Computed values

When a palladium-for-zinc substitution in wurtzite zinc monoxide (P6₃mc) is calculated with DD-RSH-CAM (remark: a further charge may be stable), the highest stable charge is 1 e and the lowest stable charge is -1 e. When a tungsten-for-cerium substitution in cubic ceric oxide is calculated with DD-RSH-CAM (remark: a further charge may be stable), the highest stable charge is 2 e and the lowest stable charge is 0.00 e. When a molybdenum-for-aluminum substitution in In₃AlAs₄ (P-43m) (chemically ordered alloy) is calculated with DFT-HSE06, the highest stable charge is 1 e and the lowest stable charge is 0.00 e. We ran r²SCAN with HSE06 band edges on a fluorine-for-oxygen substitution in zircon-type hafnium(IV) silicate (remark: this method missed its lab check) and found that its highest stable charge is 1 e and its lowest stable charge is -1 e. When a beryllium-for-titanium substitution in rutile titanium(IV) oxide (P4₂/mnm) is calculated with DD-RSH-CAM, the highest stable charge is 2 e and the lowest stable charge is -2 e. When an antimony-for-germanium substitution in GeSi₃ (P-4m2) (chemically ordered alloy) is calculated with DFT-HSE06 (remark: a further charge may be stable; this method missed its lab check), the highest stable charge is 1 e and the lowest stable charge is 0.00 e. When a zinc-for-tungsten substitution in 2H-tungsten(IV) sulfide (P6₃/mmc) is calculated with DD-RSH-CAM, the highest stable charge is 0.00 e. When a vanadium-for-calcium substitution in cubic calcium difluoride is calculated with r²SCAN with HSE06 band edges (remark: the carriers may be the host's own; a charge may not be stable; this method missed its lab check), the highest stable charge is 3 e. When an antimony-for-selenium substitution in wurtzite cadmium(II) selenide is calculated with r²SCAN+rVV10 with HSE06 band edges (remark: a charge may not be stable; a further charge may be stable; this method missed its lab check), the highest stable charge is 3 e. When an iron-for-silicon substitution in α-trisilicon tetranitride (P31c) (Wyckoff position 6c, coordinated by 4 N at an average distance of 1.74 Å) is calculated with DFT-HSE06 (remark: a charge may not be stable; this method missed its lab check), the highest stable charge is 1 e. We ran r²SCAN with HSE06 band edges on a zinc-for-boron substitution in zinc blende boron monoarsenide (remark: this method missed its lab check) and found that its highest stable charge is 0.00 e and its lowest stable charge is -1 e. We ran DD-RSH-CAM on Al on C's site in 3C-SiC (F-43m) (remark: a further charge may be stable; a charge may not be stable; this method missed its lab check) and found that its highest stable charge is 5 e. We ran DFT-HSE06 on a sulfur-for-antimony substitution in cubic gallium(III) antimonide (remark: this method missed its lab check) and found that its highest stable charge is 1 e and its lowest stable charge is 0.00 e. When interstitial B in monoclinic ZrO2 (P21/c) is calculated with DFT-HSE06 (remark: a lower state may be missing; a further charge may be stable; this method missed its lab check), the highest stable charge is 3 e and the lowest stable charge is -1 e. When Ni on Al's site in YAG (Y3Al5O12) (Ia-3d) (on the 16a site with 6 O neighbours at a mean 1.92 Å) is calculated with DD-RSH-CAM (remark: this method missed its lab check), the highest stable charge is 1 e. When a carbon interstitial defect in tetragonal perovskite barium metatitanate is calculated with DD-RSH-CAM (remark: the perfect host is probably unstable at 0 K; a lower state may be missing; this method missed its lab check), the highest stable charge is 4 e. When a boron interstitial defect in hafnium(IV) oxide (Pca2₁) is calculated with r²SCAN with HSE06 band edges (remark: a lower state may be missing), the highest stable charge is 3 e and the lowest stable charge is -1 e. When interstitial Cr in zinc-blende AlAs (F-43m) is calculated with DFT-HSE06 (remark: a lower state may be missing; a charge may not be stable; a further charge may be stable; this method missed its lab check), the highest stable charge is 2 e. When a copper-for-tungsten substitution in 2H-tungsten(IV) selenide (P6₃/mmc) is calculated with r²SCAN+rVV10 with HSE06 band edges (remark: a charge may not be stable; this method missed its lab check), the highest stable charge is 1 e. When Ru_Pt defect in a free-standing 1T-PtS₂ monolayer is calculated with DFT-HSE06 (remark: a charge is only barely stable), the highest stable charge is 1 e and the lowest stable charge is -1 e. We ran DD-RSH-CAM on a lithium interstitial defect in cubic dysprosium sesquioxide (remark: a lower state may be missing; the carriers may be the host's own; a further charge may be stable; this method missed its lab check) and found that its highest stable charge is 1 e and its lowest stable charge is 0.00 e. When a chlorine interstitial defect in CuAu-ordered GaAlAs₂ (chemically ordered alloy) is calculated with DD-RSH-CAM (remark: a lower state may be missing; this method missed its lab check), the highest stable charge is 1 e and the lowest stable charge is -1 e. We ran r²SCAN with HSE06 band edges on a silicon-for-oxygen substitution in rutile tin(IV) oxide (P4₂/mnm) (remark: a further charge may be stable) and found that its highest stable charge is 6 e and its lowest stable charge is 3 e. We ran r²SCAN with HSE06 band edges on an antimony-for-tantalum substitution in B-ditantalum pentoxide and found that its highest stable charge is 1 e and its lowest stable charge is -2 e. When interstitial Pd in MgO (Fm-3m) is calculated with DD-RSH-CAM (remark: a lower state may be missing; this method missed its lab check), the highest stable charge is 3 e. When a gallium-for-lithium substitution in ferroelectric lithium metaniobate (R3c) is calculated with DD-RSH-CAM (remark: a further charge may be stable), the highest stable charge is 2 e and the lowest stable charge is 0.00 e. We ran DFT-HSE06 on a palladium interstitial defect in ZB indium monophosphide (remark: a lower state may be missing; a further charge may be stable; this method missed its lab check) and found that its highest stable charge is 1 e and its lowest stable charge is 0.00 e. We ran DD-RSH-CAM on a phosphorus interstitial defect in zinc blende ZnTe (remark: a lower state may be missing; a further charge may be stable; this method missed its lab check) and found that its highest stable charge is 1 e and its lowest stable charge is -1 e. When a cobalt-for-aluminum substitution in YAl₃N₄ (Cm) (ordered-alloy cell, site 2a, N coordination number 4, mean interatomic distance to these N atoms 1.96 Å) is calculated with DD-RSH-CAM (remark: a further charge may be stable; this method missed its lab check), the highest stable charge is 2 e and the lowest stable charge is -1 e. We ran DFT-HSE06 on a nickel interstitial defect in wurtzite gallium mononitride (remark: a lower state may be missing; a further charge may be stable; this method missed its lab check) and found that its highest stable charge is 2 e and its lowest stable charge is 0.00 e. When an oxygen interstitial defect in cristobalite-like germanium(IV) selenide (I-42d) is calculated with DFT-HSE06 (remark: a lower state may be missing; this method missed its lab check), the highest stable charge is 2 e and the lowest stable charge is -2 e. When a carbon-for-selenium substitution in α-germanium(II) selenide is calculated with DD-RSH-CAM (remark: a further charge may be stable), the highest stable charge is 0.00 e and the lowest stable charge is -2 e.